Calculated properties

Calculations on a (11-20)-oriented surface of ordered Cd<sub>0.2</sub>Zn<sub>0.8</sub>Se<sub>0.8</sub>Te<sub>0.2</sub> (space group R3m, No. 160) (8.2 Å film) with Stillinger-Weber (force field) yield a surface energy of 0.77 J/m².

Calculations on an Au dopant on a Ni site in Mg<sub>2</sub>NiO<sub>4</sub> (space group Imma, No. 74) (1 in 8) with HSE06 (remark: doubtful: it includes the strain energy of another functional's geometry) yield a substitution energy of 2.97 eV.

With PBEsol, we obtain for a Hf dopant on a Ta site in CsB<sub>2</sub>TaO<sub>6</sub> (space group Pmn2<sub>1</sub>, No. 31) (1 in 4) a net spin moment of the cell of 1 μB and a largest spin moment on one atom of 0.358 μB.

With r2SCAN, we obtain for Y2PdCuAl4 (space group Amm2) a density of states within about 0.2 eV of the Fermi level of 0.269 states/eV per atom.

Calculations on a Zn dopant on an As site (next to 4 Y and 2 Zr) in Y<sub>3</sub>ZrAs<sub>4</sub> (space group Cmmm, No. 65) (1 in 16) with PBEsol (remark: doubtful: the average over energy may be far from the value at the Fermi level itself, and can even change the other way) yield a density of states within about 0.4 eV of the Fermi level of 0.283 states/eV per atom.

With PBEsol, we obtain for PtCo<sub>3</sub>Si<sub>2</sub> (space group Pmc2<sub>1</sub>, No. 26) a density of 10.40 g/cm³, a mean distance to the nearest neighbour of 2.286 Å, a lattice constant a of 3.736 Å, a lattice constant b of 7.101 Å, a lattice constant c of 5.150 Å and a mean distance from Pt to its 13 nearest neighbours of 2.637 Å.

Calculations on ordered Hf<sub>0.75</sub>Ti<sub>0.25</sub>S<sub>2</sub> (space group R-3m, No. 166) with DD-r²SCANH yield a calculated widest gap near the Fermi level of 1.532 eV and a calculated gap between filled and empty levels of 1.532 eV.

Calculations on ordered Hf<sub>2</sub>NiAs<sub>0.25</sub>P<sub>0.75</sub> (space group Cm, No. 8) with HSE06 yield a calculated band gap of 0.00 eV.